Relaxed structures from a DFT study of these cases:
- the reaction Zr* + F* + NH3(g) → Zr(NH2)* + HF(g) at the added Zr atom (originally bonded to 6 F) on β-ZrF4(100) with one added ZrF4 unit
- the reaction Zr(NH2)* + 3 F* → ZrF3(NH2)(g) at the added Zr atom (originally bonded to 6 F) on β-ZrF4(100) with one added ZrF4 unit
- the reaction Zr* + 4 F* → ZrF4(g) at the added Zr atom (originally bonded to 6 F) on β-ZrF4(100) with one added ZrF4 unit
- the reaction Zr* + 4 F* + NH3(g) → ZrF3(NH2)(g) + HF(g) at the added Zr atom (originally bonded to 6 F) on β-ZrF4(100) with one added ZrF4 unit
- the etch reaction ZrF4(s) + NH3(g) → ZrF3(NH2)(g) + HF(g) of bulk ZrF4 (C2/c)
- the added Zr atom (originally bonded to 6 F) carrying 1 NH2 (the surface has 1 F fewer) on β-ZrF4(100) with one added ZrF4 unit

They can include metastable forms and reference structures, such as a clean host or a free molecule. Learned potentials proposed many of the starting structures, and made any amorphous part.

A slab (F131H2NZr33), relaxed in r2SCAN+rVV10 with the first 54 atoms held:
167
Lattice="12.5928 0 0 3.1541 12.1914 0 0 0 35" pbc="T T F"
F 8.293 0.229 6.013
F 3.203 1.425 6
F 3.574 6.325 6.014
F 11.076 7.521 6
F 10.513 4.226 6.604
F 6.764 6.041 6.618
F 5.794 10.322 6.604
F 14.638 12.137 6.617
F 1.495 4.386 6.896
F 9.369 10.482 6.896
F 5.878 0.895 7.079
F 13.751 6.991 7.079
F 4.005 3.724 7.285
F 11.879 9.819 7.285
Zr 4.113 1.719 7.613
Zr 2.83 5.574 7.57
Zr 11.987 7.815 7.613
Zr 10.704 11.67 7.57
F 10.845 2.102 8.087
F 6.126 8.197 8.088
F 8.74 5.354 8.188
F 4.021 11.45 8.188
F 11.486 5.972 8.32
F 6.767 12.068 8.32
F 4.787 5.819 8.4
F 12.66 11.915 8.4
Zr 11.532 0.152 8.48
Zr 10.416 4.125 8.471
Zr 6.812 6.248 8.48
Zr 5.697 10.221 8.471
F 7.436 0.999 9.049
F 2.662 2.151 9
F 2.717 7.094 9.049
F 10.536 8.247 9.001
F 0.376 1.393 9.327
F 5.309 2.244 9.284
F 8.855 3.015 9.265
F 12.305 3.808 9.312
F 6.688 4.335 9.289
F 8.249 7.488 9.327
F 13.182 8.34 9.285
F 4.135 9.111 9.265
F 7.586 9.904 9.312
F 14.561 10.431 9.289
F 2.225 4.56 9.396
F 10.1 10.656 9.396
F 10.72 0.757 10.428
Zr 7.088 2.545 10.386
Zr 1.327 2.974 10.4
F 10.132 5.055 10.414
F 6.001 6.853 10.428
Zr 2.369 8.641 10.386
Zr 9.201 9.069 10.4
F 5.413 11.15 10.414
F 14.056 7.056 11.43
F 11.026 9.438 11.406
F 6.191 0.977 11.451
F 1.844 1.197 11.455
F 8.639 1.623 11.486
F 3.1 3.367 11.488
F 8.039 4.026 11.467
F 9.71 7.303 11.457
F 3.922 7.737 11.509
F 3.322 10.138 11.475
F 8.678 10.729 11.546
F 12.289 2.455 11.566
F 5.621 3.499 11.551
F 13.411 4.636 11.557
F 7.548 8.557 11.55
F 13.518 9.577 11.574
F 12.23 0.097 12.347
Zr 9.382 5.384 12.334
F 7.49 6.169 12.302
Zr 10.608 1.466 12.366
F 10.303 3.483 12.368
Zr 5.89 7.559 12.369
F 5.583 9.595 12.418
Zr 4.672 11.487 12.35
F 5.087 5.703 12.815
F 11.39 5.685 12.771
F 6.679 11.811 12.766
F 13.006 11.78 12.785
F 10.601 11.345 12.985
Zr 12.146 9.923 13.121
F 4.626 1.797 13.186
Zr 4.302 3.809 13.173
F 2.685 5.184 13.213
Zr 13.394 5.994 13.173
F 12.44 7.893 13.193
Zr 8.697 12.095 13.17
F 2.216 7.452 13.836
F 10.408 9.031 13.823
F 1.498 0.612 13.989
F 9.289 1.8 13.972
F 2.616 2.803 13.966
F 6.265 3.632 14.046
F 13.05 4.027 14.035
F 8.66 4.326 14.014
F 9.357 6.717 13.952
F 7.141 7.889 14.024
F 4.636 7.95 14.046
F 8.352 10.22 14.046
F 6.911 1.23 14.058
F 11.797 1.839 14.085
F 13.983 9.766 14.145
F 3.875 10.407 14.069
F 4.897 0.241 15.149
Zr 0.976 2.31 15.127
F 4.187 4.44 15.129
F 12.868 6.259 15.111
Zr 8.887 8.4 15.089
Zr 3.048 8.8 15.112
F 11.857 10.815 15.088
Zr 7.847 2.756 15.153
F 10.765 7.669 15.806
F 9.625 3.133 16.136
F 3.519 6.921 16.076
F 7.271 9.173 16.145
F 0.215 0.686 16.242
F 8.265 0.923 16.244
F 2.658 1.443 16.206
F 1.923 3.816 16.227
F 14.018 8.212 16.226
F 6.116 2.304 16.309
F 9.706 9.949 16.277
F 7.494 4.384 16.428
F 15.038 10.427 16.422
F 12.17 3.065 16.49
F 8.368 6.939 16.456
F 4.619 9.17 16.478
Zr 3.359 5.109 17.048
Zr 11.178 11.184 17.017
Zr 4.535 1.189 17.052
F 5.428 5.498 17.147
Zr 12.372 7.224 17.127
F 11.468 5.397 17.249
F 12.145 9.407 17.154
F 6.807 11.491 17.169
F 14.077 5.921 17.344
F 6.28 0.008 17.456
F 4.058 3.17 17.476
F 13.075 11.779 17.651
Zr 6.106 9.704 17.868
Zr 15.161 11.818 17.895
Zr 10.717 3.491 17.98
Zr 7.325 5.814 17.983
F 6.256 7.628 18
F 4.497 11.222 18.04
F 9.194 4.921 18.238
F 10.606 7.673 18.257
F 11.753 1.527 18.464
F 9.326 2.345 18.633
F 8.023 9.65 18.551
F 4.362 1.047 18.923
F 3.494 5.361 18.906
F 13.056 7.606 18.864
F 10.625 10.424 18.875
F 6.703 4.77 19.41
F 8.316 7.083 19.363
F 14.901 10.965 19.549
F 11.622 4.008 19.557
F 5.568 9.537 19.663
Zr 9.61 8.716 19.786
H 11.878 7.595 20.722
N 11.027 8.057 21.025
F 8.648 9.476 21.228
H 11.047 8.192 22.027

A slab (F131H2NZr33), relaxed in r2SCAN+rVV10 with the first 54 atoms held:
167
Lattice="12.5928 0 0 3.1541 12.1914 0 0 0 35" pbc="T T F"
F 8.293 0.229 6.013
F 3.203 1.425 6
F 3.574 6.325 6.014
F 11.076 7.521 6
F 10.513 4.226 6.604
F 6.764 6.041 6.618
F 5.794 10.322 6.604
F 14.638 12.137 6.617
F 1.495 4.386 6.896
F 9.369 10.482 6.896
F 5.878 0.895 7.079
F 13.751 6.991 7.079
F 4.005 3.724 7.285
F 11.879 9.819 7.285
Zr 4.113 1.719 7.613
Zr 2.83 5.574 7.57
Zr 11.987 7.815 7.613
Zr 10.704 11.67 7.57
F 10.845 2.102 8.087
F 6.126 8.197 8.088
F 8.74 5.354 8.188
F 4.021 11.45 8.188
F 11.486 5.972 8.32
F 6.767 12.068 8.32
F 4.787 5.819 8.4
F 12.66 11.915 8.4
Zr 11.532 0.152 8.48
Zr 10.416 4.125 8.471
Zr 6.812 6.248 8.48
Zr 5.697 10.221 8.471
F 7.436 0.999 9.049
F 2.662 2.151 9
F 2.717 7.094 9.049
F 10.536 8.247 9.001
F 0.376 1.393 9.327
F 5.309 2.244 9.284
F 8.855 3.015 9.265
F 12.305 3.808 9.312
F 6.688 4.335 9.289
F 8.249 7.488 9.327
F 13.182 8.34 9.285
F 4.135 9.111 9.265
F 7.586 9.904 9.312
F 14.561 10.431 9.289
F 2.225 4.56 9.396
F 10.1 10.656 9.396
F 10.72 0.757 10.428
Zr 7.088 2.545 10.386
Zr 1.327 2.974 10.4
F 10.132 5.055 10.414
F 6.001 6.853 10.428
Zr 2.369 8.641 10.386
Zr 9.201 9.069 10.4
F 5.413 11.15 10.414
F 14.054 7.054 11.425
F 11.026 9.433 11.403
F 6.189 0.982 11.458
F 1.846 1.196 11.456
F 8.64 1.623 11.485
F 3.099 3.368 11.49
F 5.618 3.5 11.549
F 8.038 4.026 11.466
F 9.71 7.303 11.457
F 3.922 7.737 11.509
F 3.323 10.139 11.476
F 8.675 10.731 11.544
F 12.293 2.454 11.568
F 13.411 4.635 11.559
F 7.547 8.557 11.55
F 13.519 9.576 11.575
F 12.232 0.097 12.349
Zr 9.382 5.384 12.331
F 7.489 6.168 12.3
Zr 10.61 1.465 12.366
F 10.305 3.481 12.361
Zr 5.89 7.559 12.368
F 5.585 9.598 12.419
Zr 4.673 11.488 12.351
F 5.088 5.704 12.82
F 11.388 5.683 12.778
F 6.68 11.814 12.769
F 13.007 11.779 12.776
F 10.599 11.345 12.967
Zr 12.143 9.925 13.116
F 4.629 1.796 13.2
Zr 4.304 3.808 13.173
F 2.685 5.187 13.219
Zr 13.393 5.995 13.173
F 12.437 7.893 13.19
Zr 8.698 12.094 13.176
F 2.214 7.466 13.818
F 10.411 9.034 13.831
F 1.5 0.609 13.996
F 9.291 1.796 13.969
F 2.611 2.801 13.963
F 6.273 3.626 14.039
F 13.048 4.027 14.039
F 8.668 4.325 14.006
F 9.35 6.72 13.951
F 7.142 7.888 14.023
F 4.638 7.956 14.046
F 8.352 10.216 14.039
F 6.912 1.215 14.074
F 11.802 1.835 14.092
F 3.872 10.407 14.07
F 13.972 9.769 14.152
Zr 0.981 2.312 15.13
F 4.187 4.424 15.127
F 12.883 6.262 15.113
Zr 8.885 8.399 15.09
Zr 3.042 8.8 15.106
F 11.849 10.848 15.069
F 4.895 0.23 15.165
Zr 7.855 2.759 15.151
F 10.75 7.651 15.803
F 3.502 6.91 16.042
F 9.646 3.138 16.123
F 7.243 9.193 16.121
F 2.674 1.441 16.215
F 1.924 3.822 16.229
F 14.026 8.212 16.233
F 0.24 0.686 16.262
F 8.278 0.937 16.256
F 6.121 2.311 16.31
F 9.699 9.959 16.264
F 7.522 4.376 16.409
F 15.042 10.434 16.416
F 12.18 3.065 16.5
F 8.34 6.956 16.47
F 4.608 9.149 16.495
Zr 3.361 5.12 17.044
Zr 11.18 11.19 17.001
Zr 4.55 1.206 17.064
F 5.423 5.527 17.088
Zr 12.366 7.234 17.134
F 12.133 9.404 17.093
F 6.851 11.489 17.243
F 11.468 5.402 17.257
F 14.077 5.932 17.373
F 6.293 0.011 17.465
F 4.061 3.187 17.481
F 13.081 11.764 17.65
Zr 6.114 9.695 17.849
Zr 15.163 11.814 17.896
Zr 10.712 3.499 17.975
Zr 7.306 5.805 17.986
F 6.234 7.623 18.017
F 4.502 11.187 18.047
F 10.552 7.694 18.239
F 9.202 4.961 18.256
F 11.724 1.521 18.458
F 8.072 9.504 18.496
F 9.301 2.376 18.623
F 4.397 1.091 18.936
F 3.539 5.411 18.894
F 13.013 7.675 18.854
F 10.67 10.407 18.858
F 6.648 4.587 19.265
F 11.605 3.998 19.562
F 14.915 10.967 19.553
N 8.161 7.005 19.738
F 5.695 9.55 19.686
Zr 9.611 8.723 19.798
H 7.337 7.333 20.25
H 8.58 6.297 20.345
F 10.751 7.841 21.016
F 8.811 9.857 21.09

A slab (F131H2NZr33), relaxed in r2SCAN+rVV10 with the first 54 atoms held:
167
Lattice="12.5928 0 0 3.1541 12.1914 0 0 0 35" pbc="T T F"
F 8.293 0.229 6.013
F 3.203 1.425 6
F 3.574 6.325 6.014
F 11.076 7.521 6
F 10.513 4.226 6.604
F 6.764 6.041 6.618
F 5.794 10.322 6.604
F 14.638 12.137 6.617
F 1.495 4.386 6.896
F 9.369 10.482 6.896
F 5.878 0.895 7.079
F 13.751 6.991 7.079
F 4.005 3.724 7.285
F 11.879 9.819 7.285
Zr 4.113 1.719 7.613
Zr 2.83 5.574 7.57
Zr 11.987 7.815 7.613
Zr 10.704 11.67 7.57
F 10.845 2.102 8.087
F 6.126 8.197 8.088
F 8.74 5.354 8.188
F 4.021 11.45 8.188
F 11.486 5.972 8.32
F 6.767 12.068 8.32
F 4.787 5.819 8.4
F 12.66 11.915 8.4
Zr 11.532 0.152 8.48
Zr 10.416 4.125 8.471
Zr 6.812 6.248 8.48
Zr 5.697 10.221 8.471
F 7.436 0.999 9.049
F 2.662 2.151 9
F 2.717 7.094 9.049
F 10.536 8.247 9.001
F 0.376 1.393 9.327
F 5.309 2.244 9.284
F 8.855 3.015 9.265
F 12.305 3.808 9.312
F 6.688 4.335 9.289
F 8.249 7.488 9.327
F 13.182 8.34 9.285
F 4.135 9.111 9.265
F 7.586 9.904 9.312
F 14.561 10.431 9.289
F 2.225 4.56 9.396
F 10.1 10.656 9.396
F 10.72 0.757 10.428
Zr 7.088 2.545 10.386
Zr 1.327 2.974 10.4
F 10.132 5.055 10.414
F 6.001 6.853 10.428
Zr 2.369 8.641 10.386
Zr 9.201 9.069 10.4
F 5.413 11.15 10.414
F 14.059 7.036 11.408
F 9.716 7.291 11.424
F 6.214 0.986 11.487
F 1.837 1.196 11.457
F 8.647 1.63 11.475
F 3.094 3.357 11.497
F 5.605 3.499 11.535
F 8.035 4.026 11.484
F 3.921 7.744 11.509
F 7.555 8.566 11.544
F 10.975 9.423 11.483
F 13.49 9.565 11.55
F 3.308 10.145 11.484
F 8.673 10.766 11.513
F 12.283 2.461 11.56
F 13.415 4.631 11.56
Zr 9.386 5.41 12.346
F 7.493 6.173 12.303
Zr 4.669 11.486 12.346
F 12.226 0.101 12.363
Zr 10.606 1.471 12.355
F 10.294 3.492 12.385
Zr 5.906 7.563 12.378
F 5.578 9.598 12.401
F 12.978 11.786 12.727
F 5.089 5.699 12.816
F 11.396 5.681 12.781
F 6.672 11.812 12.775
Zr 12.159 9.921 13.146
F 10.586 11.295 13.05
F 4.65 1.789 13.22
Zr 4.312 3.801 13.163
F 2.689 5.167 13.233
Zr 13.401 5.994 13.161
F 12.461 7.885 13.166
Zr 8.69 12.057 13.184
F 2.222 7.45 13.782
F 9.384 6.832 13.91
F 8.362 10.121 13.942
F 1.497 0.62 13.99
F 9.279 1.8 13.955
F 2.636 2.789 13.987
F 6.305 3.627 13.999
F 13.064 4.023 14.035
F 8.666 4.383 14.047
F 4.633 7.948 14.038
F 7.135 7.911 14.015
F 6.916 1.176 14.096
F 11.793 1.855 14.08
F 10.57 9.027 14.097
F 14.047 9.796 14.059
F 3.915 10.42 14.083
Zr 0.976 2.31 15.114
Zr 7.851 2.76 15.116
F 4.228 4.417 15.127
F 12.858 6.256 15.111
Zr 3.041 8.802 15.063
F 12.059 10.952 15.093
F 4.845 0.171 15.161
Zr 8.85 8.415 15.225
F 3.436 6.894 16.013
F 10.636 7.495 16.023
F 9.69 10.34 15.975
F 9.655 3.183 16.078
F 8.045 6.705 16.126
F 13.933 8.258 16.085
F 7.093 9.26 16.076
F 12.764 0.691 16.211
F 6.059 2.258 16.201
F 1.945 3.805 16.229
F 8.325 0.998 16.272
F 2.645 1.396 16.251
F 15.011 10.419 16.416
F 12.193 3.076 16.485
F 7.433 4.22 16.525
F 4.531 9.11 16.473
Zr 11.184 11.253 16.933
Zr 4.539 1.183 17.046
Zr 3.376 5.105 17.019
F 5.424 5.593 17.073
Zr 12.443 7.226 17.134
F 11.926 9.363 17.052
F 11.586 5.377 17.333
F 6.972 11.431 17.305
F 14.099 5.919 17.364
F 8.953 8.599 17.412
F 6.351 0.118 17.539
F 4.091 3.171 17.464
F 13.068 11.683 17.729
Zr 10.703 3.511 17.94
Zr 7.317 5.79 17.906
Zr 6.008 9.703 17.86
F 4.563 11.337 17.9
Zr 15.165 11.82 17.86
F 6.406 7.666 18.022
F 9.234 5.044 18.111
F 11.638 1.525 18.391
F 9.229 2.464 18.581
F 13.365 7.93 18.645
F 10.934 7.481 18.707
F 10.512 10.391 18.804
F 4.373 1.073 18.941
F 3.544 5.35 18.876
F 6.679 4.722 19.314
F 4.862 9.247 19.309
F 8.312 7.009 19.443
Zr 9.472 8.689 19.418
N 7.584 9.896 19.472
H 7.83 10.887 19.537
F 11.525 3.944 19.589
F 15.093 11.121 19.598
H 7.11 9.681 20.351
F 9.828 8.821 21.268

A slab (F131H2NZr33), relaxed in r2SCAN+rVV10 with the first 54 atoms held:
167
Lattice="12.5928 0 0 3.1541 12.1914 0 0 0 35" pbc="T T F"
F 8.293 0.229 6.013
F 3.203 1.425 6
F 3.574 6.325 6.014
F 11.076 7.521 6
F 10.513 4.226 6.604
F 6.764 6.041 6.618
F 5.794 10.322 6.604
F 14.638 12.137 6.617
F 1.495 4.386 6.896
F 9.369 10.482 6.896
F 5.878 0.895 7.079
F 13.751 6.991 7.079
F 4.005 3.724 7.285
F 11.879 9.819 7.285
Zr 4.113 1.719 7.613
Zr 2.83 5.574 7.57
Zr 11.987 7.815 7.613
Zr 10.704 11.67 7.57
F 10.845 2.102 8.087
F 6.126 8.197 8.088
F 8.74 5.354 8.188
F 4.021 11.45 8.188
F 11.486 5.972 8.32
F 6.767 12.068 8.32
F 4.787 5.819 8.4
F 12.66 11.915 8.4
Zr 11.532 0.152 8.48
Zr 10.416 4.125 8.471
Zr 6.812 6.248 8.48
Zr 5.697 10.221 8.471
F 7.436 0.999 9.049
F 2.662 2.151 9
F 2.717 7.094 9.049
F 10.536 8.247 9.001
F 0.376 1.393 9.327
F 5.309 2.244 9.284
F 8.855 3.015 9.265
F 12.305 3.808 9.312
F 6.688 4.335 9.289
F 8.249 7.488 9.327
F 13.182 8.34 9.285
F 4.135 9.111 9.265
F 7.586 9.904 9.312
F 14.561 10.431 9.289
F 2.225 4.56 9.396
F 10.1 10.656 9.396
F 10.72 0.757 10.428
Zr 7.088 2.545 10.386
Zr 1.327 2.974 10.4
F 10.132 5.055 10.414
F 6.001 6.853 10.428
Zr 2.369 8.641 10.386
Zr 9.201 9.069 10.4
F 5.413 11.15 10.414
F 6.232 0.942 11.43
F 1.836 1.196 11.45
F 11.022 9.456 11.415
F 8.647 1.645 11.492
F 3.083 3.35 11.501
F 8.036 4.052 11.457
F 13.383 4.653 11.531
F 14.047 7.065 11.454
F 9.711 7.295 11.454
F 3.914 7.736 11.493
F 3.312 10.152 11.453
F 12.279 2.461 11.561
F 5.636 3.499 11.551
F 7.554 8.552 11.555
F 13.509 9.558 11.578
F 8.692 10.705 11.589
Zr 9.379 5.387 12.344
Zr 4.665 11.485 12.338
F 12.224 0.104 12.356
Zr 10.605 1.463 12.371
F 10.297 3.49 12.396
F 7.482 6.185 12.356
Zr 5.89 7.56 12.368
F 5.568 9.581 12.389
F 5.083 5.689 12.748
F 11.386 5.685 12.807
F 6.673 11.774 12.753
F 12.988 11.775 12.781
F 4.606 1.795 13.044
F 2.678 5.159 13.138
Zr 12.145 9.908 13.147
F 10.594 11.342 13.095
Zr 4.305 3.818 13.169
Zr 13.4 5.98 13.167
Zr 8.679 12.105 13.165
F 12.449 7.887 13.266
F 10.335 9.011 13.766
F 2.214 7.375 13.912
F 1.525 0.652 13.968
F 6.875 1.269 14.026
F 9.28 1.792 13.982
F 13.109 3.978 13.983
F 8.604 4.308 14.013
F 9.33 6.71 13.962
F 4.6 7.883 13.99
F 3.883 10.433 14.012
F 11.798 1.85 14.081
F 2.734 2.804 14.11
F 6.197 3.632 14.105
F 7.129 7.988 14.07
F 14.083 9.769 14.08
F 8.35 10.285 14.188
F 4.763 0.37 15.064
Zr 0.99 2.296 15.128
F 4.156 4.653 15.088
F 12.896 6.165 15.14
Zr 8.89 8.411 15.124
Zr 3.076 8.818 15.097
F 11.97 10.591 15.122
Zr 7.824 2.733 15.154
F 10.854 7.649 15.687
F 9.628 3.15 16.134
F 4.859 9.303 16.08
F 12.741 0.646 16.175
F 8.252 0.911 16.199
F 1.879 3.919 16.232
F 3.51 7.073 16.228
F 13.879 8.276 16.153
F 2.538 1.462 16.323
F 6.12 2.252 16.322
F 9.834 9.852 16.349
F 8.356 6.818 16.372
F 7.454 9.137 16.431
F 12.185 3.041 16.47
F 7.479 4.325 16.473
F 15.24 10.278 16.557
Zr 4.493 1.145 17.039
Zr 3.352 5.147 17.027
Zr 12.323 7.211 17.037
F 11.454 5.365 17.139
Zr 11.233 11.209 17.068
F 6.769 11.458 17.088
F 5.41 5.567 17.155
F 13.277 11.799 17.224
F 4.065 3.192 17.341
F 9.361 12.102 17.316
F 14.077 6.074 17.431
F 12.097 9.29 17.494
Zr 10.734 3.431 17.929
Zr 5.951 9.675 17.88
Zr 15.216 11.821 17.901
Zr 7.325 5.781 17.965
F 10.332 7.536 18.024
F 6.419 7.61 18.123
F 4.576 11.437 18.19
F 9.264 4.926 18.283
F 11.804 1.559 18.476
F 9.353 2.314 18.621
F 4.331 8.997 18.67
F 4.355 1.072 18.91
F 3.431 5.24 18.909
F 11.286 11.303 18.941
F 6.706 4.634 19.316
N 12.459 7.09 19.303
F 11.639 4.187 19.443
F 7.067 9.956 19.382
F 8.349 6.85 19.518
F 14.69 11.002 19.512
H 13.03 6.296 19.587
H 12.939 7.921 19.654
Zr 10.352 7.067 20.024
F 10.384 8.697 20.939
F 10.368 5.707 21.331
